Computed values

At the r2SCAN+SOC level, monoclinic As1 P5 Y6 (C2/m) shows an electronic density of states near the Fermi level (within about 0.4 eV) of 0.086 states/eV per atom.
According to BEEF-vdW, a (010)-oriented monoclinic ordered ZnS0.25Se0.75 surface (Cm) (5.9 Å film) has an electron affinity χ of 4.00 eV.